## Ba12Rh2Ag5 in C2/m
r2SCAN results
shortest Ba–Rh distance: 2.99 Å
shortest Ba–Ag distance: 3.26 Å

## La2GaSb4 in P-4m2, #115
r²SCAN+rVV10 results
shortest Ga–Sb distance: 2.71 Å
first-neighbor distance r(Sb–Sb): 3.12 Å
shortest La–Sb distance: 3.32 Å